Relaxed structures from a DFT study of one P atom on free-standing monolayer h-BN with a four-atom hole (one N and its three neighbours) whose 6 rim atoms are replaced by O

They can include metastable forms, forms that only their symmetry keeps from distorting, and reference structures, such as a clean host or a free molecule. Many lattices were held, and may come from another functional. Learned potentials proposed many of the starting structures, and made any amorphous part.

A sheet (33 B, 29 N, 6 O and 1 P atoms, net moment 1 μB), relaxed in r2SCAN+rVV10:
69
Lattice="14.9898 0 0 -7.4949 12.9816 0 0 0 14" pbc="T T F"
O -6.148 10.799 5.949
B 3.706 0.665 5.976
B 6.235 0.714 6.021
N 3.679 2.121 5.974
N 11.295 2.132 5.991
N 6.225 2.155 5.995
N 8.752 2.157 6.013
O -1.206 2.251 5.958
O 1.199 2.25 5.965
B -0.004 2.918 5.965
B 2.433 2.875 5.972
B 4.955 2.856 5.981
B 7.491 2.874 5.988
B 10.025 2.859 5.984
B 12.547 2.874 5.967
N -2.491 4.323 5.96
N 2.489 4.324 5.986
N 4.984 4.31 5.981
N 7.491 4.32 5.964
N 10 4.311 5.956
N 0 4.355 5.977
B 3.742 5.041 5.995
B 6.24 5.039 5.976
B 8.746 5.037 5.957
B 11.246 5.037 5.957
B -1.251 5.059 5.974
B 1.251 5.063 5.992
N -1.248 6.496 5.989
N 1.254 6.5 6.016
N 3.75 6.488 6.027
N 6.25 6.496 5.989
N 8.743 6.491 5.954
N 11.243 6.483 5.961
B -2.497 7.206 5.981
B 0.002 7.215 6.02
B 4.998 7.211 6.039
B 7.501 7.228 5.978
B 9.996 7.205 5.959
N -2.49 8.644 5.993
N -4.989 8.651 5.962
N 7.508 8.699 5.999
B -3.732 9.36 5.978
B -1.243 9.37 6.029
B 8.781 9.416 5.971
N -3.724 10.795 5.982
N -1.244 10.811 6.036
B -4.966 11.513 5.963
B -2.487 11.528 6.006
O -4.949 12.886 5.957
N -2.51 12.969 6.001
B 8.744 0.715 6.087
B 11.267 0.678 6.102
B 2.502 7.217 6.05
N 0.003 8.652 6.053
N 2.5 8.655 6.117
N 5 8.66 6.122
B 1.248 9.375 6.109
B 6.244 9.36 6.122
N 1.24 10.813 6.137
B -0.001 11.537 6.08
N -0.008 12.98 6.07
B 3.736 9.387 6.218
B 2.486 11.532 6.237
O 4.92 12.924 6.153
N 2.491 12.977 6.177
O 6.211 10.787 6.28
N 3.713 10.805 6.381
B 4.929 11.601 6.602
P 6.248 11.19 8.051

A sheet (33 B, 29 N, 6 O and 1 P atoms, net moment 3 μB), relaxed in r2SCAN+rVV10:
69
Lattice="14.9898 0 0 -7.4949 12.9816 0 0 0 14" pbc="T T F"
N 5.01 0.005 5.839
N 7.514 0.014 5.85
N 10.017 0.006 5.838
B 3.731 0.683 5.822
B 6.259 0.731 5.84
B 8.768 0.731 5.839
B 11.297 0.683 5.818
N 3.704 2.139 5.824
N 11.324 2.139 5.814
N 6.25 2.173 5.83
N 8.777 2.173 5.827
O -1.183 2.265 5.802
O 1.221 2.265 5.808
B 0.019 2.933 5.818
B 2.456 2.89 5.826
B 4.978 2.875 5.83
B 7.514 2.893 5.827
B 10.049 2.875 5.821
B 12.571 2.89 5.815
N -2.472 4.337 5.832
N 2.509 4.337 5.846
N 5.006 4.327 5.835
N 7.514 4.339 5.824
N 10.021 4.327 5.822
N 0.019 4.368 5.844
B -1.232 5.074 5.848
B 3.762 5.056 5.846
B 6.262 5.061 5.829
B 8.765 5.061 5.823
B 11.265 5.056 5.832
N -3.73 6.501 5.841
N 6.27 6.516 5.83
N 8.757 6.516 5.823
B 5.017 7.229 5.842
B 10.01 7.229 5.832
B 7.514 7.266 5.823
N -4.975 8.673 5.831
N 5.013 8.673 5.84
N 7.514 8.738 5.816
B -3.717 9.378 5.846
B 6.239 9.443 5.819
B 8.788 9.442 5.815
O -6.126 10.825 5.8
N -3.703 10.814 5.842
N 3.741 10.815 5.847
O 6.163 10.825 5.803
B -4.946 11.532 5.815
B 4.984 11.532 5.818
O -4.924 12.907 5.804
O 4.961 12.907 5.802
B 1.27 5.074 5.856
N -1.232 6.51 5.866
N 1.269 6.51 5.873
N 3.768 6.501 5.856
B -2.481 7.223 5.858
B 0.019 7.227 5.876
B 2.519 7.223 5.869
N -2.474 8.661 5.864
N 0.019 8.666 5.883
N 2.512 8.661 5.873
B -1.227 9.385 5.874
B 1.265 9.385 5.878
B 3.755 9.379 5.854
N -1.223 10.827 5.87
N 1.261 10.827 5.872
B -2.467 11.545 5.851
B 2.504 11.545 5.854
B 0.019 11.552 5.865
P 0.039 0.035 8.2

A sheet (33 B, 29 N, 6 O and 1 P atoms, net moment 3 μB), relaxed in r2SCAN+rVV10:
69
Lattice="14.9898 0 0 -7.4949 12.9816 0 0 0 14" pbc="T T F"
N 7.494 0.002 5.797
B 3.71 0.672 5.787
B 6.239 0.72 5.795
B 8.748 0.72 5.788
B 11.277 0.671 5.768
N 3.684 2.128 5.784
N 11.304 2.127 5.771
N 6.23 2.162 5.789
N 8.758 2.161 5.783
O -1.203 2.253 5.759
O 1.202 2.254 5.758
B -0.001 2.921 5.772
B 2.436 2.879 5.78
B 4.958 2.864 5.789
B 7.494 2.882 5.786
B 10.029 2.863 5.78
B 12.552 2.879 5.773
N -2.492 4.326 5.791
N 2.489 4.326 5.797
N 4.986 4.316 5.791
N 7.494 4.327 5.786
N 10.001 4.316 5.785
N -0.001 4.356 5.799
B 3.742 5.045 5.799
B 6.242 5.05 5.789
B 8.745 5.05 5.786
B 11.245 5.044 5.793
B -1.252 5.062 5.804
B 1.25 5.063 5.807
N -1.252 6.498 5.819
N 1.249 6.498 5.82
N 3.748 6.49 5.804
N 6.25 6.505 5.788
N 8.737 6.505 5.788
N 11.239 6.49 5.803
B -2.501 7.211 5.814
B -0.001 7.215 5.824
B 2.498 7.211 5.813
B 4.997 7.217 5.794
B 9.99 7.217 5.796
B 7.494 7.255 5.784
N -2.494 8.65 5.817
N 2.491 8.65 5.813
N -4.995 8.662 5.796
N -0.001 8.654 5.826
N 4.993 8.662 5.788
N 7.494 8.727 5.778
B -3.738 9.367 5.806
B -1.248 9.374 5.821
B 1.245 9.374 5.817
B 3.735 9.367 5.796
B 6.219 9.431 5.772
B 8.768 9.431 5.784
O -6.146 10.814 5.781
N -3.723 10.803 5.802
N -1.243 10.816 5.814
N 1.241 10.816 5.809
N 3.721 10.803 5.786
O 6.143 10.813 5.751
B -4.966 11.521 5.787
B -2.487 11.534 5.805
B -0.001 11.541 5.808
B 2.484 11.534 5.793
B 4.964 11.521 5.764
O -4.944 12.896 5.782
O 4.941 12.896 5.755
N -2.505 12.976 5.796
N 2.503 12.976 5.782
P 7.49 12.975 8.249

A sheet (33 B, 29 N, 6 O and 1 P atoms, net moment 3 μB), relaxed in r2SCAN+rVV10:
69
Lattice="14.9898 0 0 -7.4949 12.9816 0 0 0 14" pbc="T T F"
P 0.048 0.029 5.776
N 5 -0.001 8.21
N 7.503 0.008 8.206
N 10.007 -0.001 8.208
B 3.72 0.677 8.215
B 6.248 0.725 8.207
B 8.758 0.725 8.206
B 11.286 0.677 8.211
N 3.693 2.133 8.214
N 11.313 2.133 8.209
N 6.239 2.167 8.207
N 8.767 2.167 8.205
O -1.194 2.259 8.22
O 1.21 2.259 8.224
B 0.008 2.927 8.217
B 2.446 2.884 8.215
B 4.968 2.869 8.209
B 7.503 2.888 8.205
B 10.039 2.869 8.206
B 12.561 2.884 8.211
N -2.482 4.331 8.207
N 2.499 4.331 8.211
N 4.996 4.321 8.207
N 7.503 4.333 8.204
N 10.011 4.321 8.204
N 0.008 4.362 8.209
B 3.752 5.05 8.208
B 11.255 5.05 8.204
B -1.243 5.068 8.207
B 1.259 5.068 8.209
B 6.252 5.055 8.205
B 8.755 5.055 8.203
N -3.741 6.495 8.203
N -1.242 6.504 8.205
N 1.259 6.504 8.207
N 3.758 6.495 8.206
N 6.259 6.51 8.205
N 8.747 6.51 8.203
B -2.491 7.217 8.204
B 0.008 7.221 8.206
B 2.508 7.217 8.207
B 5.006 7.223 8.206
B 10 7.223 8.203
B 7.503 7.26 8.204
N -4.986 8.668 8.204
N -2.484 8.655 8.205
N 0.008 8.66 8.207
N 2.501 8.655 8.207
N 5.002 8.667 8.207
N 7.503 8.732 8.207
B -3.728 9.373 8.205
B -1.238 9.379 8.206
B 1.254 9.379 8.207
B 3.744 9.373 8.207
B 6.229 9.437 8.21
B 8.777 9.437 8.208
O -6.136 10.82 8.215
N -3.714 10.809 8.206
N -1.234 10.821 8.207
N 1.25 10.821 8.207
N 3.73 10.809 8.208
O 6.153 10.819 8.218
B -4.957 11.526 8.214
B -2.477 11.539 8.207
B 0.008 11.546 8.207
B 2.494 11.539 8.207
B 4.973 11.527 8.214
O -4.934 12.901 8.223
O 4.951 12.901 8.219

A sheet (33 B, 29 N, 6 O and 1 P atoms, net moment 3 μB), relaxed in r2SCAN+rVV10:
69
Lattice="14.9898 0 0 -7.4949 12.9816 0 0 0 14" pbc="T T F"
N -0.001 4.34 5.745
B -1.252 5.047 5.748
B 3.711 0.656 5.766
B 6.239 0.704 5.773
B 8.748 0.704 5.774
B 11.276 0.656 5.767
N 3.684 2.112 5.763
N 6.23 2.146 5.769
N 8.757 2.146 5.77
N 11.303 2.112 5.763
O -1.203 2.237 5.754
O 1.201 2.237 5.755
B 4.958 2.848 5.765
B 10.029 2.848 5.765
B -0.001 2.905 5.752
B 2.436 2.863 5.758
B 7.494 2.867 5.769
B 12.551 2.863 5.756
N 2.489 4.31 5.755
N 4.986 4.3 5.763
N 7.494 4.312 5.766
N 10.001 4.3 5.762
N 12.498 4.31 5.752
B 1.249 5.047 5.75
B 3.742 5.029 5.759
B 6.242 5.034 5.765
B 8.745 5.034 5.765
B 11.245 5.029 5.758
N -1.252 6.482 5.75
N 1.249 6.482 5.753
N 3.748 6.474 5.76
N 6.25 6.489 5.765
N 8.737 6.489 5.766
N 11.239 6.474 5.759
B -2.501 7.196 5.758
B -0.001 7.2 5.755
B 2.498 7.196 5.759
B 4.997 7.202 5.765
B 7.494 7.24 5.767
B 9.99 7.202 5.764
N -2.494 8.634 5.765
N -0.001 8.639 5.763
N 2.491 8.634 5.765
N 4.993 8.647 5.767
N 9.994 8.647 5.767
N 7.493 8.712 5.767
B -3.738 9.352 5.769
B -1.248 9.358 5.767
B 1.245 9.358 5.767
B 3.735 9.352 5.767
B 6.219 9.416 5.768
B 8.768 9.416 5.767
O -6.146 10.798 5.763
N -3.723 10.788 5.771
N -1.244 10.8 5.773
N 1.241 10.8 5.773
N 3.721 10.788 5.769
O 6.143 10.799 5.764
B -4.966 11.505 5.765
B -2.487 11.518 5.773
B -0.002 11.525 5.775
B 2.484 11.518 5.772
B 4.964 11.506 5.765
O -4.943 12.88 5.761
O 4.941 12.881 5.762
N -2.505 12.96 5.772
N -0.002 12.968 5.776
N 2.502 12.96 5.773
P 7.507 12.916 8.255
